r²SCAN+rVV10 with HSE06 band edges run on SnAu2K2S4 [P-1, #2] finished: n-type doping limit below the CBM = 0.66 eV
r²SCAN with HSE06 band edges run on Na4MgTeO6 [C2] (remark: only lower bounds) finished: n-type doping limit below the CBM = 0.92 eV
r²SCAN with HSE06 band edges run on podlesnoite (BaCa2C2O6F2) (remark: only lower bounds) finished: n-type doping limit below the CBM = 1.85 eV
r²SCAN with HSE06 band edges run on Ga2S3 (digallium trisulfide) [Imm2, #44] (remark: only lower bounds) finished: n-type doping limit below the CBM = 0.18 eV
r²SCAN+rVV10 with HSE06 band edges run on C2H10N2O6P2Zn2 [P21/c, #14] (remark: only lower bounds) finished: n-type doping limit below the CBM = 2.95 eV
r²SCAN+rVV10 with HSE06 band edges run on AgK2SbS4 [Pnn2, #34] (remark: only lower bounds) finished: n-type doping limit below the CBM = 1.18 eV
r²SCAN+rVV10 with HSE06 band edges run on CdCON2H4Cl2 [P-1] (remark: only lower bounds) finished: n-type doping limit below the CBM = 1.35 eV
r²SCAN+rVV10 with HSE06 band edges run on Sb2Te3 (antimony tritelluride) [C2/m, #12] finished: n-type doping limit below the CBM = 0.14 eV
r²SCAN with HSE06 band edges run on Ti2ZrPb3O9 [Cm, #8] (remark: only lower bounds) finished: n-type doping limit below the CBM = 0.97 eV
r²SCAN+rVV10 with HSE06 band edges run on BiTeI (bismuth tellurium iodide) [P21/m, #11] finished: n-type doping limit below the CBM = 0.37 eV
r²SCAN with HSE06 band edges run on SrMgF4 [Cmc21] (remark: only lower bounds) finished: n-type doping limit below the CBM = 0.59 eV
r²SCAN+rVV10 with HSE06 band edges run on Ti2RbBr9 [P2/c, #13] finished: n-type doping limit below the CBM = 0.32 eV
r²SCAN+rVV10 with HSE06 band edges run on BaGeSiS4 [P21/m, #11] finished: n-type doping limit below the CBM = 1.23 eV
r²SCAN with HSE06 band edges run on BaMo4O16P2 [I-42m, #121] (remark: only lower bounds) finished: n-type doping limit below the CBM = 0.50 eV
r²SCAN with HSE06 band edges run on Pb3Li14Rb2O14 [Immm, #71] finished: n-type doping limit below the CBM = 0.42 eV
r²SCAN with HSE06 band edges run on orthorhombic BIBO finished: n-type doping limit below the CBM = 1.41 eV
r²SCAN with HSE06 band edges run on TiSr2O3F2 [P4/nmm, #129] (remark: only lower bounds) finished: n-type doping limit below the CBM = -0.03 eV
r²SCAN+rVV10 with HSE06 band edges run on C6H6N4O3Pb [P-1, #2] finished: n-type doping limit below the CBM = 1.66 eV
r²SCAN with HSE06 band edges run on Zn2K3F7 [I4/mmm, #139] (remark: only lower bounds) finished: n-type doping limit below the CBM = 1.26 eV
r²SCAN with HSE06 band edges run on TeO2 (tellurium(IV) oxide) [Fdd2, #43] finished: n-type doping limit below the CBM = 1.50 eV
r²SCAN with HSE06 band edges run on VK3O3S [P21/m, #11] (remark: only lower bounds) finished: n-type doping limit below the CBM = 0.18 eV
r²SCAN+rVV10 with HSE06 band edges run on PtP2S6 [C2, #5] finished: n-type doping limit below the CBM = 0.12 eV
r²SCAN with HSE06 band edges run on MgSeO4 (magnesium selenate) [Pnma, #62] (remark: only lower bounds) finished: n-type doping limit below the CBM = 1.30 eV
r²SCAN+rVV10 with HSE06 band edges run on Ba2AsSe3Br [Pnma, #62] finished: n-type doping limit below the CBM = 1.24 eV
r²SCAN with HSE06 band edges run on Cs2SO4 (caesium sulphate) [Pnma, #62] (remark: only lower bounds) finished: n-type doping limit below the CBM = 0.99 eV
r²SCAN with HSE06 band edges run on RbLiMoO4 (lithium rubidium molybdate) [Cc, #9] (remark: only lower bounds) finished: n-type doping limit below the CBM = 0.55 eV
r²SCAN with HSE06 band edges run on SrV2O6 (strontium metavanadate) [C2/m, #12] (remark: The perfect crystal gains by a distortion that a defect or a carrier set off in another calculation, so it is probably unstable at 0 K, and these numbers are for the undistorted form) finished: n-type doping limit below the CBM = 1.20 eV
r²SCAN+rVV10 with HSE06 band edges run on LaTlGeSe4 [Pbca, #61] finished: n-type doping limit below the CBM = 0.57 eV
r²SCAN+rVV10 with HSE06 band edges run on Ba2TiS4 [P21/m] finished: n-type doping limit below the CBM = 0.35 eV